Simulation summary

Formula, Space group, System, Functional, Result
monoclinic platinum pyrophosphate, "P21/c, No. 14", temperature: 600 K, DFT (r2SCAN), intragrain lattice thermal conductivity along a for a grain size of 100 nm 2.3 W/(m K); b-axis κph within one 100 nm crystallite 2.4 W/(m K); lattice contribution to the thermal conductivity along c within one grain of size 100 nm 3.1 W/(m K)
half-Heusler NiTiGe, -, -, DFT (r2SCAN), wavenumber of the most intense infrared band 286 cm^-1; IR intensity of the most intense mode 1293 km/mol; total IR intensity 1367 km/mol; maximum polar-mode LO frequency ωLO 328 cm^-1
ZnHfN2, P3m1, at 300 K, DFT (r2SCAN), 50% thermal conductivity accumulation frequency at 100 nm grain size 98 cm^-1; 90% thermal conductivity accumulation frequency at 100 nm grain size 191 cm^-1
triclinic SrC2O4·H2O, "P-1, No. 2", -, DFT (r2SCAN), percent change in lattice parameter a per 1% change in volume 0.10; per cent change in b-axis length for a unit-cell volume change of 1 per cent 0.16; axial strain εc (%) at a volume strain of 1% 0.32